Simulation summary

With r²SCAN, we obtain for an In atom (neighbours O at 2.11, 2.15, 2.16, 2.19, 2.27 and 2.35 Å; nearest metal In at 3.14 Å; 4.57 Å from the defect) at an O vacancy holding one H (charge 0; as H on metal; the missing O was bonded to 2 In and 2 Zn; nearest metals Zn at 1.8 Å, Zn at 2.0 Å, Ga at 3.3 Å, In at 3.3 Å and In at 3.4 Å) in InGaZnO4 in a low-density amorphous state at 5.24 g/cm³ (remark: a learned potential made the glass; it may ionize in a larger cell; this form is never the stable one in HSE06) a s-projected atomic spin population (PAW sphere) of 0.005 electrons, an on-site p spin magnetisation within the PAW radius of 0.000 electrons and a d-orbital spin population in the atom's PAW sphere of 0.000 electrons.